{"formula": "Pt10CuNi", "sg": "P2/m", "xc": "r²SCAN+rVV10", "net moment [μB per atom]": 0.17}
{"formula": "Co2PtNi", "sg": "Amm2", "case": "-4.5% biaxial strain parallel to (100)", "xc": "DFT (PBEsol)", "net moment [μB per atom]": 1.14}